Simulation summary

formula, space group, method, result
MgAu2SiS4, I-42m, r2SCAN, volume 21.5 Å³/atom
LuCo2Ga2, I4/mmm, r2SCAN, E_f -0.35 eV/atom